First-principles data

## GaP, Ga vacancy next to the H interstitial, charge -1, spin 1/2, about Cs symmetry, nucleus: P with 3 Ga at 2.35 to 2.36 Å, with the most spin
r²SCAN on HSE06 geometries results
remark: the isotropic part lacks core polarization
isotropic component of the phosphorus-31 hyperfine tensor: 440 MHz
anisotropic part of the ³¹P hyperfine tensor, (A∥ − a_iso)/2: 185 MHz

## 4H-SiC in P63mc, B on C's site next to P on C's site, 4H polytype, charge +1, spin 1/2, on the quasi-cubic site of C and the quasi-cubic site of C, about C1 symmetry, nucleus: P with 4 Si at 2.15 to 2.17 Å, part of the defect, 3.02 Å from the atom with the most spin
DD-PBE0 on HSE06 geometries results
remark: the isotropic part lacks core polarization
isotropic component of the phosphorus-31 hyperfine tensor: 69.0 MHz
anisotropic part of the ³¹P hyperfine tensor, (A∥ − a_iso)/2: 37.9 MHz

## zinc-blende InP in F-43m, Ge on P's site, charge 0, spin 1/2, about C1 symmetry, nucleus: P with 4 In at 2.55 to 2.58 Å, 4.13 Å from the atom with the most spin
DD-PBE0 on HSE06 geometries results
remark: sensitive to the k-mesh; the isotropic part lacks core polarization
isotropic component of the phosphorus-31 hyperfine tensor: 15.6 MHz
anisotropic part of the ³¹P hyperfine tensor, (A∥ − a_iso)/2: 15.8 MHz

## GaN, Be atom occupying a Ga lattice site next to a P atom occupying a N lattice site, charge 0, spin 1/2, about Cs symmetry, nucleus: P with 3 Ga at 2.24 to 2.25 Å and 1 Be at 2.25 Å, part of the defect and with the most spin
HSE06 hybrid DFT results
remark: the isotropic part lacks core polarization
isotropic component of the phosphorus-31 hyperfine tensor: 268 MHz
anisotropic part of the ³¹P hyperfine tensor, (A∥ − a_iso)/2: 199 MHz